{"compound": "Ni2PtPdFe4Mn4", "space_group": "Cm, no. 8", "method": "r2SCAN", "remark": "doubtful: it includes the strain energy of another functional's geometry", "formation energy referenced to the Amm2 phases of Mn2Fe2PtNi and Mn2Fe2PdNi [meV per atom]": -3.384}